{"formula": "tetragonal lithium aluminum disulfide", "sg": "P4̄m2, #115", "xc": "GAM", "shear modulus (Hill average) [GPa]": 25.21, "Young's modulus (Hill average) [GPa]": 64.57, "elastic constant C11 [GPa]": 117.3, "elastic constant C12 [GPa]": 9.80, "elastic constant C13 [GPa]": 31.31}
{"formula": "orthorhombic intermetallic TaW₂", "sg": "Cmmm, #65", "xc": "HSE06", "remark": "doubtful: it includes the strain energy of another functional's geometry", "formation energy [eV/atom]": -0.10}
{"formula": "cubic intermetallic Hf₂RuRh", "sg": "Fm3̄m, #225", "xc": "RPA@r2SCAN", "formation energy [eV/atom]": -0.81}
{"formula": "trigonal Hf₂TiSe₄Te₂", "sg": "P3m1, #156", "xc": "HSE06+D3(BJ)", "density of states within about 0.2 eV of the Fermi level [states/eV per atom]": 0.140}
{"formula": "monoclinic gallium aluminum bismuth antimonide GaAlBiSb", "sg": "Cc, #9", "case": "+1.5% [001]/[010] shear strain", "xc": "r2SCAN", "remark": "without LO-TO splitting", "highest zone-center phonon frequency [cm-1]": 309}
{"formula": "tetragonal potassium gold carbide KAuC₂", "sg": "P4₂/mmc, #131", "case": "+2.4% isotropic strain within the (001) plane", "xc": "r2SCAN", "strain normal to the (001) plane [%]": -1.651}
{"formula": "tetragonal intermetallic Ta₄RuCo", "sg": "I422, #97", "xc": "PBEsol", "lowest optical phonon at the zone centre (negative if imaginary) [cm⁻¹]": 87.64}
{"formula": "trigonal cadmium mercury zinc sulfide Cd₂HgZn₃S₆", "sg": "P3m1, #156", "xc": "PET-MAD-S 1.6+D3(BJ) (machine-learned potential)", "shear modulus (Hill average) [GPa]": 20.66, "Young's modulus (Hill average) [GPa]": 56.21, "elastic constant C11 [GPa]": 92.51, "elastic constant C12 [GPa]": 52.87, "elastic constant C13 [GPa]": 47.94, "elastic constant C33 [GPa]": 123.4}
{"formula": "Sc3RuPt2", "sg": "P4/mmm", "xc": "HSE06", "volume [Å³/atom]": 17.1}
{"formula": "tetragonal copper aluminum telluride", "sg": "I4̄2d, #122", "case": "biaxially strained by -2.4% in the (001) plane, cell otherwise fixed", "xc": "PET-OMat-S (machine-learned potential)", "remark": "without LO-TO splitting", "highest zone-center phonon frequency [cm-1]": 330}
{"formula": "orthorhombic ordered Mg₀.₂₅Hg₀.₇₅O", "sg": "Cmcm, #63", "xc": "PBEsol", "remark": "without LO-TO splitting", "highest zone-center phonon frequency [cm-1]": 569}
{"formula": "Pd2NiSi6", "sg": "P-3m1", "xc": "PBEsol", "computed band gap [eV]": 0.00}
{"formula": "tetragonal Si₅C₃Ge₂", "sg": "I4̄m2, #119", "xc": "r2SCAN", "remark": "without LO-TO splitting", "highest zone-center phonon frequency [cm-1]": 706}
{"formula": "cubic intermetallic NiGaSn", "sg": "F4̄3m, #216", "xc": "PBEsol+DMFT", "largest lasting moment of a d shell in the paramagnet [μB]": 0.024, "largest instantaneous moment of a d shell [μB]": 0.953, "mass enhancement of the quasiparticles": 1.084}
{"formula": "tetragonal tungsten ruthenium germanide WRu₂Ge", "sg": "P4/mmm, #123", "xc": "PBEsol", "elastic Debye temperature [K]": 411.8}
{"formula": "monoclinic La₄Si₃GeO₁₄", "sg": "Pm, #6", "case": "in the Y₄Si₃GeO₁₄ lattice", "xc": "r2SCAN", "computed band gap [eV]": 5.27}